Calculated properties

Task: estimate the r2SCAN meta-GGA result for HfTiGe₂ (space group Pmn2₁).
Answer: calculated band gap 0.0 eV

Q: What does GW (G0W0@LDA) give for B3 AlAs?
A: The calculated band gap is 1.9 eV.
In the lab, it shows a band gap of 2.23 eV.

Q: What does r2SCAN meta-GGA give for SnSi₄Ge₅ (space group Imm2) (+1% equibiaxial strain in (001))?
A: The calculated band gap is 0.4 eV.

Q: What does HSE06@PBE give for Al4TeSe2S (space group P3) (+1% biaxial strain in the (0001) plane)?
A: The calculated band gap is 1.7 eV.